DFT results

We ran HISS on a near-interface Au–H complex (Au on the Si site) in Si4O5N2/Si(001) (3.4 angstroms inside the silicon from interface 1) (remark: one site in one model; not checked against measurements) and found that its transition level above valence band of Si (+1/0) is 0.13 eV and its transition level above valence band of Si (0/-1) is 0.89 eV.
When a Si vacancy near the interface of Si3N4 on Si(001) (3.8 Å into the Si from interface 1, at a site bonded to 4 Si) is calculated with r2SCAN (remark: one site in one model; one charge is only metastable; the defect moves or rebonds away from this site; includes a wider rearrangement of the stack; the carrier is trapped on other atoms nearby; not converged with the cell's size; the same calculation in HSE06 missed its lab check), the transition level above valence band of Si (+2/0) is -0.05 eV and the transition level above valence band of Si (+1/0) is -0.07 eV.
We ran HISS on interstitial H near the interface of SiO2 on Si(001) (0.5 Å into the Si from interface 1, bonded to 1 O at charge +1, bonded to 1 Si at charge -1) (remark: one site in one model; its depth differs with its charge; the same calculation in HSE06 missed its lab check) and found that its transition level above valence band of Si (+1/0) is 0.79 eV and its transition level above valence band of Si (0/-1) is 1.19 eV.
We ran HISS on an O vacancy with added H near the interface of HfO2 on Si(001) (6.5 Å into the amorphous HfO2 from interface 1, the upper (001) face of Si against HfO2) (remark: one site in one model; a metastable level in HSE06; the passivant doesn't stay bonded at the defect; an unsure charge correction; its depth differs with its charge; the same calculation in HSE06 missed its lab check) and found that its transition level above valence band of Si (+3/+2) is 0.97 eV.